Simulation summary

[PET-MAD-S 1.6 (machine-learned potential)] NbSi5C6 [P3m1]: cell volume per atom = 11.0 Å³/atom
[r²SCAN] Cs3AgAuCl2Br3 [I4mm] (remark: doubtful: the cell and its end members may not have kept one structure): alloy formation enthalpy from the I4/mmm parent compounds Cs3Ag2Cl2Br3 and Cs3Au2Cl2Br3 = 0.766 meV/atom
[PBEsol] cubic Li3PTe4 [I-43m]: formation energy per atom = -0.44 eV/atom
[TM] cubic K2BiRuO6 [Fm-3m]: density of states within about 0.2 eV of the Fermi energy = 0.545 states/eV per atom, spin polarization near EF = 77.71 %, largest local spin magnetic moment μ_spin = 0.792 μ_B
[PBEsol+DMFT] monoclinic MoAs2 [C2/m], initial symmetry C2/m: largest paramagnetic-state d-shell local moment at long times = 0.096 μ_B, largest equal-time local magnetic moment of any d shell = 1.747 μ_B, quasiparticle mass renormalization = 1.080
[rVV10] monoclinic Au2P2SeS3 [Cm] (remark: doubtful: the cell and its end members may not have kept one structure): alloy formation enthalpy from the Pm parent compounds AuPS2 and AuPSe2 = 18.19 meV/atom
[PBEsol] hexagonal NiGaO3 [P63/mmc], ε_biax = +0.5% in the (11-20) plane: cell volume per atom = 9.9 Å³/atom
[PET-OMat-S (machine-learned potential)] tetragonal TiZn2Si [P4/mmm]: formation energy per atom = -0.32 eV/atom